Calculations on Fe3Co2Mn [P-3m1] (+1.5% biaxial strain in the (0001) plane, other dimensions held) with MEAM (force field) yield a strain-induced change in total energy of 7.392 meV atom⁻¹ and a mean in-plane stress σ_∥ (positive = tensile) of 6.495 GPa. With PET-OMat-S (machine-learned potential), we obtain for MnP-type NiSi [Pnma] (+1.6% biaxial strain in the (001) plane, other dimensions held) a strain-induced change in total energy of 7.121 meV atom⁻¹ and a mean in-plane stress σ_∥ (positive = tensile) of 5.554 GPa. Calculations on TlSe-type InGaSe2 (+1.5% biaxial strain in the (110) plane, other dimensions held) with GGA-PBEsol yield a strain-induced change in total energy of 2.690 meV atom⁻¹ and a mean in-plane stress σ_∥ (positive = tensile) of 1.226 GPa. Calculations on GeSnO4 [Cmmm] (-1.5% uniaxial strain along [010]) with DFT-LDA yield a strain-induced change in total energy of 3.339 meV atom⁻¹ and a longitudinal stress in uniaxial tension (+) or compression (−) of -6.910 GPa. With SevenNet-l3i5 (machine-learned potential), we obtain for Al4P3As [R3m] (-3% uniaxial strain along [1-100], other dimensions held) a strain-induced change in total energy of 9.035 meV atom⁻¹ and a longitudinal stress in uniaxial tension (+) or compression (−) of -4.605 GPa. Calculations on PbSn4Se5 [I4/mmm] (+2.25% uniaxial strain along [100], other dimensions held) with GGA-PBEsol yield a strain-induced change in total energy of 3.793 meV atom⁻¹ and a longitudinal stress in uniaxial tension (+) or compression (−) of 2.002 GPa. Calculations on theta-alumina (+3.38% shear strain between [001] and [010]) with GGA-PBE yield a strain-induced change in total energy of 2.221 meV atom⁻¹ and a shear stress of 2.160 GPa. Calculations on an isolated sheet of As4P3I3 (+2% biaxial strain in its plane) with GGA-PBE yield a strain-induced change in total energy of 2.926 meV atom⁻¹ and a mean normal membrane stress (tension positive) of 0.695 N/m. With PET-MAD-S 1.6+D3(BJ) (machine-learned potential), we obtain for Cs4ZrSnI12 [R-3m] (+1.5% biaxial strain in the (11-20) plane) a strain-induced change in total energy of 1.226 meV atom⁻¹ and a mean in-plane stress σ_∥ (positive = tensile) of 0.366 GPa. With GFN1-xTB (tight binding), we obtain for InGa3O6 [Cm] (-3% biaxial strain in the (010) plane) a strain-induced change in total energy of 15.91 meV atom⁻¹ and a mean in-plane stress σ_∥ (positive = tensile) of -7.412 GPa. With DFT-LDA, we obtain for layered lithium cobalt oxide (+4.5% uniaxial strain along [0001]) a strain-induced change in total energy of 9.295 meV atom⁻¹ and a longitudinal stress in uniaxial tension (+) or compression (−) of 8.635 GPa. Calculations on ZnCdSn2O6 [Cm] (-0.75% uniaxial strain along [001]) with SevenNet-l3i5 (machine-learned potential) yield a strain-induced change in total energy of 0.073 meV atom⁻¹ and a longitudinal stress in uniaxial tension (+) or compression (−) of -0.233 GPa.